Computed values

YScO4 [#8], Ca at the Y position (CaY), substitution level 1/4 | HSE06 hybrid DFT | calculated widest gap in the density of states around EF: 4.381 eV | calculated gap between the highest occupied and lowest unoccupied levels: 0.000 eV | total magnetization of the cell: 1 Bohr magnetons | maximum local spin moment: 0.142 Bohr magnetons
ZrPd7As2 [#139] | DFT (PBEsol) | average volume per atom: 16.1 Å³ per atom
Ca2CoTeO6 [P21/c], (010) surface, 11.2 Å film | r2SCAN+rVV10 | maximum local spin moment: 2.867 Bohr magnetons
PuZnPd [#74] | r2SCAN meta-GGA | mean density of states in a window of roughly ±0.4 eV centred on EF: 1.323 states/eV per atom | electron spin polarization in an energy window around EF: 55.25 % | maximum local spin moment: 5.468 Bohr magnetons
AgZnPSO3 [#1] | DFT (PBEsol) | mass density: 4.299 g/cm3 | average nearest-neighbor distance: 1.803 Å | lattice constant a: 5.034 Å | cell length b: 5.107 Å | unit-cell edge length c: 5.596 Å | mean nearest-neighbour (NN) separation for oxygen: 1.540 Å
LiCu3MnSe4 [P-43m], Fe substituting for Mn, 1 in 4 | r2SCAN meta-GGA | mean density of states in a window of roughly ±0.4 eV centred on EF: 0.462 states/eV per atom | electron spin polarization in an energy window around EF: 59.84 % | total magnetization of the cell: 13.01 Bohr magnetons | maximum local spin moment: 3.772 Bohr magnetons
InAl2GaP2Sb2 [P1] | DFT (PBEsol) | average volume per atom: 25.5 Å³ per atom
WCr4Al [#216], Co at the Cr position (CoCr), substitution level 1/16 | DFT (PBEsol) | mean density of states in a window of roughly ±0.4 eV centred on EF: 0.832 states/eV per atom
RbNbAsO5Cl [P4/nmm], neutral Rb vacancy, 36-atom cell | r2SCAN+rVV10 | total magnetization of the cell: 1 Bohr magnetons | maximum local spin moment: 0.198 Bohr magnetons
CuAgHfP2 [#8] | RPA@r2SCAN | energy relative to the composition-weighted average of Cu2HfP2 and Ag2HfP2 in their P-3m1 forms: 36.33 meV per atom
Zr3RuFe2(101) surface [#123], 6.0 Å thin film | HSE06 hybrid DFT (remark: doubtful) | vacuum work function: 3.66 eV
Ta2N [P-31m] | HISS+SOC | mean density of states in a window of roughly ±0.4 eV centred on EF: 0.275 states/eV per atom
TaNbNi2 [Imma] | r2SCAN+rVV10 | formation energy: -0.19 eV/atom
MoReS2Te2 [#156], Nb at the Re position (NbRe) (site 1 of 2), substitution level 1/6 | rVV10 | mean density of states in a window of roughly ±0.4 eV centred on EF: 0.449 states/eV per atom
Ta2Mo13 [#2], neutral Mo-site vacancy (VMo) (site 4 of 7), calculated in a cell of 30 atoms | GAM | mean density of states in a window of roughly ±0.4 eV centred on EF: 0.616 states/eV per atom
B2 CoFe [#221], Sc at the Co position (ScCo), 12.5% Sc-doped | r2SCAN+SOC | mean density of states in a window of roughly ±0.4 eV centred on EF: 0.419 states/eV per atom | total magnetization of the cell: 34.17 Bohr magnetons | maximum local spin moment: 2.899 Bohr magnetons | maximum magnitude of the site-projected orbital moment: 0.065 Bohr magnetons
scandium(III) bromide, O at the Br position (OBr) in a sheet, substitution level 1/24 | HSE06 hybrid DFT (remark: doubtful: it includes the strain energy of another functional's geometry) | energy of substitution: 1.09 eV
CaVB4 [P6/mmm] | DFT (PBEsol) | mean density of states in a window of roughly ±0.2 eV centred on EF: 0.388 states/eV per atom | GH: 186.0 GPa | Hill-averaged Young's modulus: 421.2 GPa | elastic stiffness c11: 498.2 GPa | elastic stiffness c12: 64.93 GPa | elastic stiffness c13: 59.91 GPa
Zn3GaO4 [#121], neutral Ga-site vacancy (VGa), calculated in a cell of 32 atoms | r2SCAN+D4 | mean density of states in a window of roughly ±0.4 eV centred on EF: 0.047 states/eV per atom
LiCaBi(100) surface [#62], 11.5 Å thin film | r2SCAN+D3(BJ)-ATM | surface energy σ: 1.02 J m-2
VPt2SSe5 [#8], sheet, 1L nanosheet | DFT-LDA (remark: doubtful) | valence band maximum below the vacuum level: 5.15 eV
In2GaSb3 [#12] | DFT (PBEsol) | average volume per atom: 26.0 Å³ per atom
Ta4Ru3RhGa2Al2 [#44] | DFT (PBEsol) (remark: doubtful: it relaxed to a cell whose proportions differ from the given one's by over 8%) | mean density of states in a window of roughly ±0.4 eV centred on EF: 0.492 states/eV per atom | GH: 69.40 GPa | Hill-averaged Young's modulus: 188.4 GPa | highest Γ-point phonon frequency of the simulation cell: 356.4 cm-1 | energy relative to the composition-weighted average of Ta2Rh2GaAl and Ta2Ru2GaAl in their P-6m2 forms: -10.61 meV per atom | ν_VRH: 0.357
HfNiSi [#166] | DFT (PBEsol) | formation energy: -0.61 eV/atom